4H-SiC, iron at the silicon position, 4H polytype, charge +1, spin 3/2, on the hexagonal site of Si, about C3v symmetry, nucleus: Fe with 4 C at 1.94 to 1.95 Å, part of the defect and with the most spin / HSE06 (remark: transition-metal guests' couplings missed their lab check; the ground state is unsure; the orbital term is left out, and may be large) / principal ⁵⁷Fe hyperfine value (smallest in size): -2.17 MHz / principal ⁵⁷Fe hyperfine value (middle in size): -11.9 MHz / principal ⁵⁷Fe hyperfine value (largest in size): -11.9 MHz / core-polarization part of the isotropic ⁵⁷Fe hyperfine coupling: -35.3 MHz
a-InGaZnO<sub>4</sub> at a low density of 4.75 g/cm³, In atom (bonded to 5 O at 2.08 to 2.20 Å), pristine, quenched model 1 / LAK on r2SCAN geometries (remark: such values missed their lab check, which had only other elements; a learned potential made the glass) / quadrupole coupling C_Q of ¹¹⁵In: 229 MHz
a shorted capacitor of wurtzite Al0.67Sc0.33N (0001) between Ir(111) electrodes, 8 cation planes thick, ordered alloy with zigzag chains of the rarer cation, fcc Ir strained to fit the film, abrupt single-domain model, at the interface that the polarization points away from / r2SCAN+rVV10 (remark: not checked against measurements) / areal density of contacts from the film's N to the electrode's Ir: 14.5 per nm² / shortest length of contacts from the film's N to the electrode's Ir: 2.10 Å / mean length of contacts from the film's N to the electrode's Ir: 2.21 Å / areal density of contacts from the film's Sc to the electrode's Ir: 14.5 per nm² / shortest length of contacts from the film's Sc to the electrode's Ir: 2.62 Å / mean length of contacts from the film's Sc to the electrode's Ir: 3.19 Å
tantalum-doped 2H-WS<sub>2</sub> (P63/mmc) at a doping level of 3.7×10²⁰ atoms/cm³ (2% W-site substitution), layered bulk crystal, periodic neutral dopants, pristine r2SCAN+rVV10 cell, no SOC / LAK on r2SCAN+rVV10 geometries (remark: the same calculation in HSE06 missed its lab check) / optical effective mass of the holes: 0.705 m_e / unscreened plasma energy: 0.848 eV